Q: What does DFT-PBEsol give for B4HfY [Immm, No. 71]?
A: The bulk modulus B0 is 215 GPa.

Q: What does DFT-PBEsol give for CdMnSe2 [Pmm2, No. 25] (remark: not the ground state)?
A: The bulk modulus B0 is 55 GPa.

Q: What does DFT-PBEsol give for Ag2HgSe3SiTe [Cm, No. 8]?
A: The bulk modulus B0 is 47 GPa.

Q: What does PET-OMAD-S (machine-learned potential) give for CuKS [Pnma, No. 62]?
A: The bulk modulus B0 is 18 GPa.

Task: estimate the MACE-MPA-0 (machine-learned potential) result for AgCuSe6Sr2Y2 [Amm2, No. 38].
Answer: bulk modulus B0 42 GPa

Task: estimate the PET-MAD-S 1.6 (machine-learned potential) result for AlInS5Te [P1, No. 1] (remark: doubtful: this method may have relaxed the cell to another structure than the given one).
Answer: bulk modulus B0 14 GPa

Task: estimate the MACE-MPA-0 (machine-learned potential) result for TlCdInI5Br [P1].
Answer: bulk modulus B0 12 GPa

Task: estimate the PET-OMat-S (machine-learned potential) result for SrInBi [P3m1].
Answer: bulk modulus B0 24 GPa

Task: estimate the PET-MAD-S 1.6 (machine-learned potential) result for Mg4S2Te3Zn [R3m, No. 160].
Answer: bulk modulus B0 45 GPa

Task: estimate the DFT-PBEsol result for GeSi9 [R3m, No. 160].
Answer: bulk modulus B0 91 GPa

Task: estimate the DFT-HSE06 result for Rh3YZr2 [P4/mmm, No. 123].
Answer: bulk modulus B0 139 GPa

Q: What does DFT-PBEsol give for AlCu2S3ScSe [P1, No. 1]?
A: The bulk modulus B0 is 63 GPa.

Task: estimate the MACE-MPA-0 (machine-learned potential) result for CoCuIn2 [Imm2, No. 44].
Answer: bulk modulus B0 79 GPa

Q: What does DFT-PBEsol give for AlCoCu [P4/nmm, No. 129]?
A: The bulk modulus B0 is 165 GPa.

Q: What does DFT-PBEsol give for CoMg4 [I4/m, No. 87]?
A: The bulk modulus B0 is 50 GPa.

Task: estimate the DFT-PBEsol result for InRh2Sn3 [Fmm2, No. 42].
Answer: bulk modulus B0 125 GPa

Task: estimate the PET-MAD-S 1.6 (machine-learned potential) result for AlGa3In3P7 [R3m, No. 160].
Answer: bulk modulus B0 72 GPa

Q: What does MACE-MPA-0 (machine-learned potential) give for Ba2EuCaMg2 [I4/mmm] (remark: not the ground state)?
A: The bulk modulus B0 is 16 GPa.

Task: estimate the DFT-r2SCAN result for Al2GaInLa [Cmcm, No. 63].
Answer: bulk modulus B0 69 GPa

Q: What does optB88-vdW give for Au2Cd3 [P-3m1, No. 164]?
A: The bulk modulus B0 is 82 GPa.

Task: estimate the SevenNet-l3i5 (machine-learned potential) result for Cd2InN [R-3m, No. 166].
Answer: bulk modulus B0 56 GPa

Q: What does DFT-PBEsol give for Cu3Ge2SiTi3 [P-62m, No. 189]?
A: The bulk modulus B0 is 154 GPa.

Task: estimate the DFT-PBEsol result for Co2AlSi [Fm-3m].
Answer: bulk modulus B0 221 GPa

Task: estimate the PET-OMat-S+D3(BJ) (machine-learned potential) result for NaSnAs [P3m1].
Answer: bulk modulus B0 31 GPa

Task: estimate the DFT-r2SCAN result for O2Pt3S2Te2 [Cm, No. 8].
Answer: bulk modulus B0 54 GPa

Task: estimate the SevenNet-0 (machine-learned potential) result for B4CaTi [P6/mmm, No. 191].
Answer: bulk modulus B0 250 GPa

Task: estimate the DFT-HSE06 result for LaN2Rh2Sr [P-4m2, No. 115].
Answer: bulk modulus B0 121 GPa

Task: estimate the DFT-HSE06 result for Mg4Au4Al3Ga [P-43m].
Answer: bulk modulus B0 78 GPa

Task: estimate the DFT-PBEsol result for C2Si2Ti3V [Pm, No. 6].
Answer: bulk modulus B0 173 GPa

Q: What does PET-OMat-S (machine-learned potential) give for PdScYZn [Amm2, No. 38]?
A: The bulk modulus B0 is 75 GPa.

Q: What does MACE-MPA-0 (machine-learned potential) give for Al4CuIr [C2/m, No. 12]?
A: The bulk modulus B0 is 151 GPa.

Task: estimate the PET-OMat-S (machine-learned potential) result for NaSTl [P3m1, No. 156].
Answer: bulk modulus B0 8 GPa